r2SCAN on r2SCAN+rVV10 geometries gives a C atom (in C5H5MgO3; bonded to H and 2 C; C-C 1.34 to 1.47 Å) of the adsorbed product of the step O-Mg(C5H5)* + O3 → O-Mg(C5H5O3)* (earlier: MgCp2 binds at O-H and loses Cp as CpH) on (101) surface of α-cristobalite SiO2 with a single-silanol density of 4.9 nm⁻² (adsorbate coverage of 0.61 per nm²) (remark: the product may have lower forms) a Bader charge of C (ground state) of -0.15 e, a Bader charge of C (with the core hole, counting its charge) of -1.19 e and an adsorbate's gain of Bader electrons with the core hole (which overstates the charge transfer) of 0.08.

RPBE predicts that an O vacancy near the SiO2 interface on the polar faces of 4H-SiC (model 4) (3.3 Å into the amorphous SiO2 from interface 1, the Si face, (0001), of 4H-SiC against SiO2, total charge 0, reaction: Si-Si + a free H atom → Si• + H-Si, or a bridge of H) (remark: one path at one site in one model; may include a change elsewhere in the stack; a doubtful saddle; no saddle lies above both ends; not checked against measurements) has a forward barrier of 0.00 eV and a reverse barrier of 1.70 eV.

PBEsol ΔSCF on r2SCAN+rVV10 geometries predicts that a surface Si atom (bonded to 3 C, and to In of the adsorbate; level with the adsorbate-free surface's top heavy atom) beside reacted InMe3 (split into CH3In (on C and Si), CH3 (on Si) and CH3 (on C)) on unterminated 4H-SiC(11-20) surface (adsorbate coverage of 0.93 per nm²) (remark: its lab check passed, but had no case like this; other products may be lower) has a core-level Si 2p3/2 binding energy (from the vacuum level of the adsorbate-free surface, calibrated to one measured line) of 104.96 eV and a core-level Si 2p3/2 binding-energy shift (relative to the substrate's own line) of -0.60 eV.

r2SCAN ΔSCF predicts that the (Ge_Zr–Cl_O) defect complex in baddeleyite (zirconia) (charge -1, on the O site with 3 Zr at 2.05 to 2.16 Å, atom: Zr with 6 O at 2.07 to 2.22 Å and 1 Cl at 2.40 Å, 2.4 Å from the defect) (remark: such values missed their lab check, which had only other elements) has an initial-state part of the Zr 3d shift (relative to the perfect crystal) of -0.14 eV.

r2SCAN-D4//ωB97X-D3(BJ) gives the gas-phase protolysis Ru(CH3)Cp(CO)2 + CH3CH2OH → Ru(CH3CH2O)Cp(CO)2 + CH4 (remark: the same calculation in ωB97M-V missed its lab check on activation energies) an activation enthalpy at 298 K (from separated reactants, singlet path) of 173.0 kJ/mol.

B3LYP-D4/C-PCM predicts that the second intermediate in the aqueous cleavage of the Ti-O bond of Ti(OSiH3)2(OH)-OSiH3 (a cluster model of a silicate of Ti) by H3PO4 (3 further explicit waters, etchant at 1 mol/L, a path on which the metal first binds the new group; at this point: with the bond whole and a new group other than water on the metal) has a Ti-O distance (bond to the leaving group) of 2.169 Å.

rev-vdW-DF2//r2SCAN+rVV10 gives the removal of one surface atom as Ge(g) on Ge(111) surface with each top-layer Ge bonded to one H, after 1.6 O/nm² are adsorbed (periodic surface cell, 1.25 nm² in area) (remark: not checked against measurements; an upper bound) a removal energy (at the easiest site found, with any ligands taken from the surface) of 5.06 eV.

HSE06 on r2SCAN geometries gives an O atom (bonded to 1 In and 2 Ga at 1.84 to 2.11 Å) in amorphous In-Ga mixed oxide with a molar In-to-Ga ratio of 1:5 (quenched sample no. 5, free of defects) (remark: such values missed their lab check; a learned potential made the glass) a quadrupole coupling C_Q of ¹⁷O of 4.26 MHz.

HSE06-D3(BJ)//r2SCAN+rVV10 predicts that the reaction O-H* + O-Hf(OtBu)3* → (O)2Hf(OtBu)2* + tBuOH (later ligand exchange; following O-H* + Hf(OtBu)4 → O-Hf(OtBu)3* + tBuOH; the grafted Hf is bonded to two O of the surface) on monoclinic HfO2(-111) with hydroxyl coverages of 2.3 OH/nm² (terminal) and 2.3 OH/nm² (bridging) (slab model with a 1.31 nm² lateral cell) (remark: r2SCAN+rVV10 missed its lab check on barriers; a higher saddle may lie on the way; a lower path may exist; may be largely strain; other bonds change too; the saddle may be that of another motion) has an overall barrier (largest rise from any state to a later one, desorption included) of 2.19 eV.

RPBE predicts that an O vacancy near the interface of SiO2 on Si0.5Ge0.5(001) strained to Si (5.7 Å into the amorphous SiO2 from interface 1, total charge 0, reaction: Si-Si + HF → Si-F + H-Si) (remark: one path at one site in one model; the reactants have a lower arrangement; not checked against measurements) has a forward barrier of 1.30 eV and a reaction energy (final less initial state) of -1.73 eV.

r2SCAN on r2SCAN+rVV10 geometries gives an Al atom (bonded to O and 2 C, and to F of the surface) of intact adsorbed AlMe2(OiPr) on β-Si3N4(0001) with 6.0 F and 6.0 NH per nm² (adsorbate coverage of 0.67 per nm²) (remark: at best metastable, as a reacted form is lower) a Bader charge of Al (ground state) of 2.35 e, a Bader charge of Al (with the core hole, counting its charge) of 2.56 e and an adsorbate's gain of Bader electrons with the core hole (which overstates the charge transfer) of 0.09.

DFT (PBEsol) predicts that the band of the rock of NH2 bonded to Al (6 modes per cell) at the reacting site before the step N-H* + MoO2Cl2 → N-MoO2Cl* + HCl on (NH2 + H)/AlN(10-10) at full coverage (one NH2 atop each surface Al, one H atop each surface N) (computational cell 0.9 nm² in area) (remark: not checked against measurements; rough, from few k-points) has an infrared intensity (per cell, summed over both in-plane directions) of 220 km/mol.

r2SCAN on HSE06 geometries predicts that the (V_Al–Ga_Al) defect complex in theta-alumina (charge -2, spin 1/2, on the Al site with 4 O at a mean 1.77 Å and the Al site with 4 O at a mean 1.77 Å, about C1 symmetry, nucleus: Al with 6 O at 1.84 to 1.97 Å, part of the defect, 3.54 Å from the atom with the most spin) has a quadrupole coupling eQVzz/h of ²⁷Al of 5.43 MHz and a net spin on the atom (in its Voronoi cell) of 0.000 electrons.

HISS predicts that V_As with H added near the fully strained In0.5Ga0.5As/InP(001) interface (in the In0.5Ga0.5As, 0.8 Å away from interface 1) (remark: one site in one model; a metastable level in HSE06; its depth differs with its charge; the same calculation in HSE06 missed its lab check) has a transition level above valence band of In0.5Ga0.5As (+2/+1) of 0.64 eV.

ωB97X-D3(BJ) gives the gas-phase insertion ZrCl4 + GeH2 → Zr(GeH2Cl)Cl3 (remark: the bond is only partly broken in the product) a Hirshfeld charge on the Zr in the product of 0.50 e and a Hirshfeld charge on the Ge in the product of 0.20 e.

optB88-vdW on rev-vdW-DF2 geometries gives an ordered monolayer of C6H6O (R-OH → RO* + ½ H2, R = phenyl) on (111) face of bare rhodium (packing density 3.22 molecules/nm², 1 per supercell) (remark: not checked against measurements) a reaction energy per molecule (from the uncoated surface and the gas, negative if favourable) of -0.92 eV.

PBEsol ΔSCF on r2SCAN+rVV10 geometries gives an O atom (in CHO2; bonded to C, and to Ga of the surface; one of 2 alike) of reacted HCOOH (split into CHO2 (on Ga) and H (on O)) on clean β-Ga2O3(010) surface (adsorbate coverage of 0.73 per nm²) (remark: its lab check passed, but had no case like this; the surface is metastable, as it has a lower form; other products may be lower) a core-level O 1s binding energy (from the vacuum level of the adsorbate-free surface, calibrated to one measured line) of 538.91 eV and a core-level O 1s binding-energy shift (relative to the substrate's own line) of 2.48 eV.

PBE0-D3(BJ)//ωB97X-D3(BJ) gives the gas-phase dissociative electron attachment e⁻ + LaCl2(OSiMe3) → LaCl(OSiMe3) + Cl⁻ (remark: not checked against measurements) a thermochemical threshold energy at 0 K of 1.68 eV.

r2SCAN + one-dimensional multiphonon theory with HSE06 coupling predicts that the Ge_Si defect in disilicon dinitride oxide (Cmc21) (N↑ − N↓ equivalent to 0 μB at q = 0 and 1 μB at q = -1) (remark: one charge is never the lowest (negative U); from an extrapolated curve; such values missed their lab check badly, and real capture can be far faster) has a direct multiphonon capture cross-section at 300 K (electron capture at charge 0) of 5.8e-19 cm².

r2SCAN molecular dynamics predicts that one impact of a neutral 15 eV Ar atom on Si0.5Ge0.5(100)-(2×1), with one Cl on each dimer atom (incident along the normal, on a line that passes 0.53 Å from Cl 2.0 Å above the top and 1.22 Å from Ge at the top, slab at 0 K, depths below the host's highest atom, negative above it) (remark: one trajectory, not a mean) has a gain in potential energy (at 194.8 fs) of 8.06 eV and a gain in potential energy (at 320.8 fs) of 6.69 eV.

ωB97M-V/SMD//B3LYP-D4 gives the first intermediate in the aqueous cleavage of the Si-Si bond of Si(SiH3)F2-SiH3 (a cluster model of silicon) by F⁻ (1 further explicit water, etchant at 1 mol/L, associative path; at this point: adduct) a Si-Si Wiberg bond order (bond to the leaving group) of 0.91, an intrinsic atomic orbital charge on the central Si of 1.24 e and an intrinsic atomic orbital charge on the leaving Si of 0.30 e.

HSE06 on r2SCAN geometries predicts that a Zn atom (bonded to 5 O; 3.98 Å from the defect) at an O vacancy holding one H (charge +1; as H on metal; the missing O was bonded to 4 Zn; nearest metals Zn at 1.9 Å, Zn at 1.9 Å, Zn at 2.1 Å, Zn at 2.6 Å and Zn at 3.2 Å) in amorphous In-Zn mixed oxide with a molar In-to-Zn ratio of 1:5 (remark: such values missed their lab check; a learned potential made the glass) has a quadrupole coupling C_Q of ⁶⁷Zn of 22.0 MHz.

B3LYP-D4/C-PCM gives the first transition state in the aqueous cleavage of the Si-O bond of Si(OH)2F-OSiH3 (a cluster model of SiO2) by H3PO4 (1 further explicit water, etchant at 1 mol/L, associative path; at this point: Si-O forms) a Si-O distance (bond to the leaving group) of 1.635 Å, a magnitude of the imaginary frequency of 60 cm-1, a Si-O distance (forming bond) of 2.104 Å and an angle between the forming bond and the bond to the leaving group of 84 degrees.

r2SCAN-D4/SMD//B3LYP-D4 with no outer waters gives the aqueous half-reaction [TiOF4]²⁻ + H2O + H⁺ + e⁻ ⇌ [TiF4(OH)(H2O)]²⁻ (remark: the same calculation in ωB97M-V/SMD missed its lab check; the method's mean absolute error on like measurements is 0.26 V) a standard reduction potential vs SHE of -1.28 V.